Compound; Symmetry; System; observed; Theory; Remark; Electron effective mass m* [m_e]
WSSe; R3m; -; -; DFT-r2SCAN; -; 0.49
MgGeN2; P3m1; -; -; MS2; -; 0.12
zinc-blende AlP; F-43m; -; -; PBE+D3(BJ); -; 0.32
BN; P-6m2; sheet, thickness 1 layer; -; rev-vdW-DF2; doubtful; 0.96
Ge2Bi2Se5; P-3m1; -; -; DFT (LDA); -; 0.14
BiK2SbF12; Cmmm; -; -; DFT (LDA); -; 1.65
SnCdS2; R3m; -; -; PBE+D3; -; 0.61
BiFeTa; F-43m; -; -; rSCAN; -; 0.38
In2SeS; P3m1; sheet, 2 layers; -; PBE+D3(BJ); -; 0.19
GaInAl3P3As2; Pm; -; -; DFT-PBE; -; 0.15
Ge2SSe; P2_1/m; -; -; rVV10; doubtful; 0.26
Re2AuAgO8; I-4; -; -; DFT (LDA); -; 0.80
alpha-quartz SiO2; -; -; SiO2 (amorphous): electron mass = 0.5 m_e (film, tunnelling effective mass, thermally grown thin oxide, Fowler-Nordheim tunnelling); DFT (LDA); -; 0.49
CdZn4S5; R3m; -; -; DFT-PBEsol; -; 0.16
Cu3Li2NaCl6; P31m; -; -; DFT-PBE; -; 0.35
AlGaO3; R32; -; -; DFT-PBEsol; -; 0.33